Computed values

[r2SCAN molecular dynamics] initially bare monoclinic HfO2(-111), after adding 10.7 HF per nm², one impact of a neutral 50 eV Ar atom, 0° off-normal, 0 K slab, initial line of flight 1.26 Å from H (z = 0.3 Å) and 1.79 Å from F (z = 0.2 Å), depth z positive into the slab from the outermost host atom (remark: the total energy wasn't well conserved; one trajectory, not a mean): potential energy change at 26.6 fs = 15.61 eV, potential energy change at 27.8 fs = 16.60 eV, potential energy change at 47.2 fs = 21.38 eV, potential energy change at 75 fs = 23.90 eV, potential energy change at 107.6 fs = 24.82 eV, potential energy change at 129.6 fs = 22.29 eV